Simulation summary

At the DFT (PBE) level, tetragonal TiGe<sub>3</sub> (space group I4/mmm, #139) shows a density of states N(E) averaged over approximately E<sub>F</sub> ± 0.2 eV of 0.599 states/eV per atom and an average v<sub>F</sub> of 4.641 10⁵ m/s.